Computed values

Q: What does PET-OMat-S (machine-learned potential) give for orthorhombic VWAl in Cmcm, orthorhombic?
A: The shear modulus (Hill average) is 60.20 GPa, the Young's modulus (Hill average) is 162.8 GPa, the Poisson's ratio (Hill average) is 0.352, the longitudinal speed of sound in a polycrystal is 5.197 km/s, the transverse speed of sound in a polycrystal is 2.480 km/s and the elastic Debye temperature is 338.2 K.

Q: What does CAM-B3LYP give for monoclinic RbKLaYO4 in P2/m, monoclinic?
A: The shear modulus (Hill average) is 44.69 GPa, the Young's modulus (Hill average) is 112.8 GPa, the highest zone-centre vibration of the computed cell is 497.1 cm⁻¹, the energy of mixing from K2LaYO4 and Rb2LaYO4 in the P2/m structure is 0.464 meV/atom, the Poisson's ratio (Hill average) is 0.263 and the longitudinal speed of sound in a polycrystal is 5.371 km/s.

Q: What does PBEsol give for In2S2Se in I41md?
A: The shear modulus (Hill average) is 10.60 GPa, the Young's modulus (Hill average) is 26.49 GPa, the elastic constant C11 is 39.11 GPa, the elastic constant C12 is 6.97 GPa and the elastic constant C13 is 8.50 GPa.

Q: What does PET-OMat-S (machine-learned potential) give for tetragonal NaGaS2 in I4/mcm, tetragonal?
A: The shear modulus (Hill average) is 12.21 GPa, the Young's modulus (Hill average) is 32.24 GPa, the elastic constant C11 is 55.27 GPa, the elastic constant C12 is 20.50 GPa, the elastic constant C13 is 5.18 GPa and the elastic constant C33 is 99.05 GPa.

Q: What does rVV10 give for monoclinic Bi2SSeTe in P21/m, monoclinic?
A: The shear modulus (Hill average) is 17.53 GPa, the Young's modulus (Hill average) is 44.39 GPa and the Poisson's ratio (Hill average) is 0.266.

Task: estimate the PET-OMAD-S (machine-learned potential) result for tetragonal MgGa2PbN4 in I-42m, tetragonal.
Answer: shear modulus (Hill average) 66.24 GPa, Young's modulus (Hill average) 171.6 GPa, elastic constant C11 186.7 GPa, elastic constant C12 114.7 GPa, elastic constant C13 112.4 GPa and elastic constant C33 206.4 GPa

Task: estimate the MACE-MPA-0 (machine-learned potential) result for hexagonal ordered Al1.5Ga0.5YN3 in P-6m2, hexagonal.
Answer: shear modulus (Hill average) 54.70 GPa, Young's modulus (Hill average) 143.2 GPa, elastic constant C11 172.2 GPa, elastic constant C12 114.1 GPa, elastic constant C13 89.83 GPa and elastic constant C33 190.5 GPa

Q: What does SG4 give for Na2SnF6 in P-31m?
A: The shear modulus (Hill average) is 21.69 GPa, the Young's modulus (Hill average) is 55.00 GPa, the elastic constant C11 is 61.61 GPa, the elastic constant C12 is 22.65 GPa and the elastic constant C13 is 30.99 GPa.

Task: estimate the HISS result for cubic Sc4PN3 in Pm-3m, cubic.
Answer: shear modulus (Hill average) 136.5 GPa, Young's modulus (Hill average) 323.8 GPa, highest zone-centre vibration of the computed cell 554.5 cm⁻¹, Poisson's ratio (Hill average) 0.186, longitudinal speed of sound in a polycrystal 9.438 km/s and transverse speed of sound in a polycrystal 5.861 km/s

Q: What does PBEsol give for cubic GaNbO4 in F-43m, cubic?
A: The shear modulus (Hill average) is 16.96 GPa, the Young's modulus (Hill average) is 47.93 GPa, the elastic constant C11 is 105.6 GPa, the elastic constant C12 is 84.41 GPa and the elastic constant C44 is 23.28 GPa.

Q: What does PBEsol give for orthorhombic CaZn3SeTeS2 in Pmm2, orthorhombic?
A: The shear modulus (Hill average) is 14.96 GPa, the Young's modulus (Hill average) is 41.22 GPa, the Poisson's ratio (Hill average) is 0.378, the longitudinal speed of sound in a polycrystal is 4.220 km/s and the transverse speed of sound in a polycrystal is 1.869 km/s.

Task: estimate the MACE-MPA-0 (machine-learned potential) result for tetragonal AgFeI4 in I-4, tetragonal (remark: not the ground state).
Answer: shear modulus (Hill average) 3.61 GPa, Young's modulus (Hill average) 8.94 GPa, elastic constant C11 9.51 GPa, elastic constant C12 2.68 GPa, elastic constant C13 4.40 GPa and elastic constant C33 9.50 GPa